{"formula": "Fe-Co-Ni compound FeCo2Ni", "sg": "I-4m2, no. 119", "xc": "DFT-PBEsol", "energy of formation [eV/atom]": -0.02}
{"formula": "Al2CuGeO6", "sg": "P-3m1, no. 164", "xc": "r2SCAN+D3(BJ)", "density of states within about 0.2 eV of the Fermi level [states/eV per atom]": 0.331, "spin polarisation near the Fermi level [%]": -94.99, "largest spin moment on one atom [μB]": 0.732}
{"formula": "aluminum nickel oxide AlNiO3", "sg": "R3c, no. 161", "xc": "DFT-PBEsol", "net moment [μB/atom]": 0.20}
{"formula": "manganese platinum selenide MnPt3Se8", "sg": "C2/m, no. 12", "xc": "OFR2", "net moment [μB/atom]": 0.26}